Simulation summary

amorphous HfO₂ surface model (OH coverage = 6.7 nm⁻²), band of the Hf-Cl stretch of Cl bonded to Hf (mixed with the antisymmetric Hf-O stretch of OH bonded to two Hf; one mode per cell) at the reacting site after the step O-H* + HfCl4 → O-HfCl3* + HCl, cell area 1.2 nm² / PBEsol (remark: not checked against measurements; one small patch, and a learned potential made the glass; the product may have lower forms; less sure, as it couples to atoms that were held; rough, from few k-points) / integrated IR absorption intensity per cell, summed over both in-plane polarisations: 160 km/mol
hydroxylated α-Al2O3(0001), with 15.3 bridging OH per nm², band of the bend of OH bonded to two Al (the 6th highest in wavenumber of 7 such; 3 modes per cell) at the reacting site before the step O-H* + (O)2MoF4* → (O)3MoF3* + HF (earlier: MoF6 binds at O-H and loses F as HF, then the grafted group loses F as HF to another O-H), 1.4 nm² cell / rev-vdW-DF2 (remark: not checked against measurements; less sure, as it couples to atoms that were held) / per-cell infrared absorption intensity for light polarized normal to the surface: 20 km/mol